Calculated properties

Ni$_{7}$Sc$_{3}$B$_{2}$ [C2/m, no. 12], neutral Sc-site vacancy (V$_\text{Sc}$) (16-fold site), supercell of 36 atoms; hybrid DFT (HSE06); density of states N(E) averaged over approximately E$_{F}$ ± 0.4 eV: 0.378 states/eV per atom